| Formula | Symmetry | Case | Method | Remark | Result | measured |
|---|---|---|---|---|---|---|
| monoclinic CdGa4As4S | Cm | temperature: 300 | r²SCAN+rVV10 | - | lattice thermal conductivity in its best direction at 300 K by the Boltzmann equation in r2SCAN 15.20 W/(m K); mean lattice thermal conductivity with one isotope of each element at 300 K by the Boltzmann equation in r2SCAN 12.56 W/(m K); share of the heat-carrying phonons' scattering that is by four-phonon collisions at 300 K by the Boltzmann equation in r2SCAN 12.0 %; free path beyond which half of the heat is carried at 300 K by the Boltzmann equation in r2SCAN 211.9 nm; lattice thermal conductivity along a at 300 K by the Boltzmann equation in r2SCAN 11.14 W/(m K); lattice thermal conductivity along b at 300 K by the Boltzmann equation in r2SCAN 15.20 W/(m K) | - |
| tetragonal MgCdZn2S4 | I-42m | - | r²SCAN+rVV10 | - | lattice thermal conductivity along a at 300 K by the Boltzmann equation in r2SCAN 11.32 W/(m K); lattice thermal conductivity along b at 300 K by the Boltzmann equation in r2SCAN 11.32 W/(m K); lattice thermal conductivity along c at 300 K by the Boltzmann equation in r2SCAN 9.66 W/(m K); free path beyond which half of the heat is carried at 300 K by the Boltzmann equation in r2SCAN 188.7 nm; mean lattice thermal conductivity with one isotope of each element at 300 K by the Boltzmann equation in r2SCAN 11.21 W/(m K); share of the heat-carrying phonons' scattering that is by four-phonon collisions at 300 K by the Boltzmann equation in r2SCAN 14.7 % | - |
| kusachiite (copper bismuth oxide) | - | - | r2SCAN meta-GGA | - | density 8.58 g/cm³; energy above competing phases -25 meV/atom; cohesive energy 3.99 eV/atom | density = 8.64 g/cm³ (kusachiite, X-ray density) |
| cubic polonium dioxide | Fm-3m | - | HSE06 hybrid DFT | - | calculated band gap 2.58 eV | - |
| monoclinic Ga4Se3S | P21/m | - | r²SCAN+rVV10 | - | density 4.76 g/cm³; energy above competing phases 6 meV/atom; cohesive energy 3.61 eV/atom | - |
| orthorhombic BaCu2S2 | Pnma | ion: Cu, by: vacancy, directions: 1 | a search for hops corrected in HSE06 (with a learned potential, which alone relaxed some or all structures) | - | migration barrier for Cu by vacancies along the easiest path, by HSE06 0.26 eV | - |
| K2GeAs2 | Ibam | bands: hse06, direction: fastest, kelvin: 300, field: 70, length: 50, deformation: 0.5 | ensemble Monte Carlo (on r²SCAN's valleys corrected by HSE06, with an input set by hand) | with an input chosen by hand, with couplings borrowed from higher states, still rising where the simulation ends | maximum drift velocity of electrons 0.17 10⁷ cm/s | - |
| tetragonal Al2SbP | I-42d | - | HSEsol | - | energy of formation -0.45 eV/atom | - |